Calculated properties

When an In atom (bonded to 6 O; 3.94 Å from the defect) at an O vacancy with one H 2.5 Å away (charge -1; as H on metal; the missing O was bonded to 1 In and 2 Zn; the metals nearest to the vacant site are Zn at 1.2 Å, In at 1.9 Å, Zn at 2.8 Å, Ga at 3.1 Å and Ga at 3.4 Å) in low-density amorphous InGaZnO<sub>4</sub> (5.24 g/cm³) is calculated with r2SCAN (remark: such values missed their lab check, which had only other elements; a learned potential made the glass; metals trap two of the electrons, and in HSE06 such forms are almost never as stable as charge +1), the indium-115 quadrupolar coupling C_Q is -333 MHz and the quadrupole asymmetry parameter η is 0.75.

When an In atom (with a share of the trapped electrons; neighbours O at 2.09, 2.10 and 2.15 Å; nearest metal In at 2.88 Å; 1.86 Å from the defect) at an O vacancy with one H 2.8 Å away (charge -1; as H on metal; the missing O was bonded to 3 In; the metals nearest to the vacant site are In at 1.9 Å, In at 2.0 Å, In at 2.5 Å, In at 3.1 Å and In at 3.2 Å) in amorphous In-Ga-Zn-O (In:Ga:Zn = 4:2:3) is calculated with r2SCAN (remark: such values missed their lab check, which had only other elements; a learned potential made the glass; metals trap two of the electrons, and in HSE06 such forms are almost never as stable as charge +1), the indium-115 quadrupolar coupling C_Q is -188 MHz and the quadrupole asymmetry parameter η is 0.66.